DFT results

We ran r²SCAN on r²SCAN+rVV10 geometries on reacted C2H4 (inserted into a surface Si-Si bond) on NH<sub>2</sub>- and H-passivated Si(100)-2×1 (one of each per dimer, NH<sub>2</sub> lining one side of the row and H the other) (surface coverage 0.85 nm⁻²) (remark: other products may be lower) and found that its ΔE<sub>vac</sub> relative to the adsorbate-free surface is -0.24 eV.